| Compound | Space group | System | Method | Remark | Computed electronic band gap [eV] |
|---|---|---|---|---|---|
| La4RuAg2 | C2/m | P = 6 GPa | PBEsol | - | 0.00 |
| lead scandium tantalate | Pmm2 | - | HSEsol | - | 3.42 |
| Pb4SnSe3Te2 | I4mm | - | HSE06 | - | 0.66 |
| CH7F5N6O2S | P-1 | at 3 GPa | mBEEF | - | 3.67 |
| HfSn2Te6 | C2/m | [001] axis strained by -1.5%, remaining dimensions unchanged | HSE06+D3(BJ) | - | 0.00 |
| ordered TaRhGa0.5Al0.5 | P-6m2 | - | HSE06 | - | 0.00 |
| MgAgScSe3 | Cm | in the MgAgGaSe3 lattice | LDA | - | 1.54 |
| NiZn2O4 | Imma | - | HSE06 | doubtful | 0.77 |
| Ag2CuPO4 | P1 | -0.8% uniaxial strain along [001] | HSE06 | - | 1.63 |
| WRu3FeSi5 | P4mm | - | HSE06 | - | 0.00 |
| AuGaSTe | Cc | - | HSE06 | - | 2.44 |
| La2CuP2O | C2/m | - | WC | - | 0.00 |
| CrVO4-type indium vanadate | - | (001) in-plane biaxial strain of +3%, no out-of-plane cell relaxation | rev-vdW-DF2 | - | 2.91 |
| Cu2Pb2PBi3 | C2 | - | PBEsol | - | 0.00 |
| manganese(II) carbonate | P2/c | magnetic configuration: parallel | HSE06 | - | 4.60 |
| C8H20AsLiO4 | C2/c | P = 9 GPa | HSE06+D3(BJ) | - | 0.96 |